Sc3Ni4As4 in Immm / r2SCAN meta-GGA / 11 component of the elastic stiffness tensor in Voigt notation: 240 GPa / 12 component of the elastic stiffness tensor in Voigt notation: 111 GPa / 13 component of the elastic stiffness tensor in Voigt notation: 82.0 GPa / 22 component of the elastic stiffness tensor in Voigt notation: 192 GPa / 23 component of the elastic stiffness tensor in Voigt notation: 84.5 GPa / 33 component of the elastic stiffness tensor in Voigt notation: 274 GPa
Sc$_4$Mo$_2$Ga$_3$C$_3$ in C2/c, #15 / r2SCAN meta-GGA / 11 component of the elastic stiffness tensor in Voigt notation: 244 GPa / 12 component of the elastic stiffness tensor in Voigt notation: 76.2 GPa / 13 component of the elastic stiffness tensor in Voigt notation: 85.2 GPa / 22 component of the elastic stiffness tensor in Voigt notation: 241 GPa / 23 component of the elastic stiffness tensor in Voigt notation: 82.2 GPa / 33 component of the elastic stiffness tensor in Voigt notation: 239 GPa